Simulation summary

Experiment gives Al0.5In0.5N (alloy, wurtzite, P63mc) an optical gap of 2.56 eV (film, sputtered on sapphire, degenerate n-type 10^20-10^21 cm-3, Burstein-Moss shifted). Within HSE06, a neutral missing N atom (next to 4 In) in rhombohedral AlInN2 [R3m, rhombohedral] (calculated in a cell of 32 atoms) (remark: doubtful: the moment doesn't fit the electron count, so bands are partly filled on this k-mesh) is found to have a calculated maximum gap around the Fermi energy of 1.569 eV, a calculated energy gap between occupied and unoccupied states of 0.000 eV, a cell spin magnetic moment of 0.750 Bohr magnetons and a largest on-site spin moment of 0.036 Bohr magnetons.